Calculated properties

Sn6Ge9Si (Cm), neutral Ge self-interstitial, calculated in a cell of 32 atoms / r²SCAN / displacement d_max of the most displaced host atom 0.176 angstrom
LaK2O6At (Fm-3m), (110)-oriented surface, d_slab = 6.1 Å / HSE / EA 3.78 eV
AlGaP2Te4Se4 (P1) / N12-SX / calculated energy gap 1.59 eV
TiHfSr2O6 (I4/m) / r²SCAN (remark: doubtful: the cell and its end members may not have kept one structure) / mixing enthalpy with respect to I4/mcm SrTiO3 and I4/mcm SrHfO3 8.336 meV atom⁻¹
NiRu2Mo (Imm2) / GGA-PBEsol / compression modulus 296 GPa
Rh2Mn3Se8 (C2/m) / HSE (remark: not the ground state) / calculated energy gap 0.00 eV
CuAuTiHf (P4mm), (110)-oriented surface, d_slab = 4.6 Å / r²SCAN / mean nearest-neighbour distance 2.614 angstrom / separation of the film's two opposite outermost atomic planes 2.532 angstrom / shortest interatomic distance d_min 2.613 angstrom
Sn4IrPt3La2 (C222), neutral Sn monovacancy (site 1 of 3), relative to the pure elements, supercell of 30 atoms / GGA-PBEsol / ΔEf 2.23 eV
GeBi2Te4 (R-3m), Zn substituting for Bi, 1 in 8 / HSE / calculated largest energy gap near the Fermi level 1.094 eV / calculated E_gap (HOMO-LUMO) 0.000 eV; vs expt.: undoped GeBi2Te4 (R-3m): optical gap 0.23 eV (298 K)
cubic pyrochlore Ta2Ca2O7, Ge incorporated on the O sublattice (next to 4 Ca), 1/28 substitution / GGA-PBEsol / substitutional energy 9.60 eV
Au2NiLa2 (C2/m), (010)-oriented surface, d_slab = 8.0 Å / r²SCAN / near-Fermi-level density of states (DOS, window half-width ≈ 0.2 eV) 0.644 states/eV per atom
Zn2Ca3Ge4 (C2/m), (010)-oriented surface, d_slab = 8.4 Å / HSEsol (remark: doubtful: it includes the strain energy of another functional's geometry) / surface energy σ 0.92 J m⁻²